Computed values

[r²SCAN] Ti2NbO2N3 (Cmc21): ε_inf = 9.40, lowest zone-centre optical mode frequency = 109 1/cm, ω_max(Γ) with LO–TO splitting = 847 1/cm, lowest polar transverse optical phonon frequency ω_TO = 127 1/cm, static birefringence Δn(0) = 4.30